With DFT-r2SCAN, we obtain for NaAl3P2Se2 (P-4m2, #115) (temperature: 300, doping: 20) a transport effective mass of electrons for n = 10²⁰ cm⁻³ at 300 K of 0.47 m₀, an n-type Nv*K* at 300 K and a carrier density of 10²⁰ cm⁻³ of 1.1, a (S²σ)_max for electron doping along the highest-PF axis (CRTA, τ = 10 fs, T = 300 K) of 6.6 μW/(cm K²), a hole conductivity effective mass m*c (p = 10²⁰ cm⁻³, T = 300 K) of 1.47 m₀, a complexity factor Nv*K* at a hole doping level of 10²⁰ cm⁻³ and T = 300 K of 8.9 and a p-type PF_max (best axis, 300 K, τ = 10 fs) of 53.4 μW/(cm K²).
With DFT-r2SCAN, we obtain for the Cs-Rb-Au-Sn compound CsRb4AuSn4 (I-4, #82) (temperature: 300, doping: 20) a transport effective mass of electrons for n = 10²⁰ cm⁻³ at 300 K of 0.83 m₀, an n-type Nv*K* at 300 K and a carrier density of 10²⁰ cm⁻³ of 3.5, a maximum n-type power factor at 300 K (τ = 10 fs) of 12.6 μW/(cm K²), a (S²σ)_max for electron doping along the highest-PF axis (CRTA, τ = 10 fs, T = 300 K) of 23.0 μW/(cm K²), a peak σS² along the most favorable axis relative to σS² along the least favorable axis at equal n-type doping (300 K) of 3.1 and a hole conductivity effective mass m*c (p = 10²⁰ cm⁻³, T = 300 K) of 1.87 m₀.